DFT results

r2SCAN run on Y₃ScAl₄ in P4/mmm, #123 finished: 4d-projected local density of states at the Fermi level per eV per yttrium atom = 0.44, 3d-projected local density of states at the Fermi level per eV per scandium atom = 0.55, 3p-projected local density of states at the Fermi level per eV per aluminum atom = 0.13